Simulation summary

Sn on Si's site next to interstitial C in diamond cubic Si (Fd-3m) (charge +1, spin 1/2, about Cs symmetry, nucleus: C with 3 Si at 1.78 to 1.83 Å, part of the defect and with the most spin) was studied in DFT-HSE06 (remark: sensitive to the k-mesh), where its net spin within the atom's Voronoi cell equals 0.555 electrons, its spin-up minus spin-down s occupation in the atom's PAW sphere equals 0.017 electrons and its N_p↑ − N_p↓ in the atom's PAW sphere equals 0.280 electrons.